Calculated properties

| Formula | Space group | Functional | Result |
|---|---|---|---|
| NiPS | #198 | r²SCAN, from the Fermi surface | mean plasma frequency 2.90 eV |
| AcHO | #216 | r²SCAN+D4 | volume 16.9 Å³/atom |